Computed values

According to r2SCAN ΔSCF on r2SCAN+rVV10 geometries, a surface Hf atom (bonded to 4 O and 2 F, and to Cl of the adsorbate; 1.0 Å below the adsorbate-free surface's top heavy atom) beside intact adsorbed TiCl4 on fluorinated monoclinic HfO2(001) surface with 7.6 bridging F atoms per nm² (surface coverage 0.95 nm⁻²) (remark: its lab check passed, but had no case like this; one of several forms of this termination; the surface is metastable, as it has a lower form; its calibration, in a metal, may not carry over; less sure for a transition metal in a compound) has a core-level Hf 4f7/2 binding energy (from the vacuum level of the adsorbate-free surface, calibrated to one measured line) of 22.62 eV.